Computed values

methyl alcohol adsorbed on a bare (110)-oriented NiAl substrate, associative (non-dissociative) adsorption at 1.08 nm⁻²; vdW-DF2; shortest bond from adsorbate O to surface Al: 2.09 Å